Computed values

Within LAK, Cd6SSe2Te3 (C2) (remark: doubtful: the gap is so narrow that the bands may be crossed or inverted) is found to have a calculated smallest valence-to-conduction band gap at the same k-point of 0.125 eV.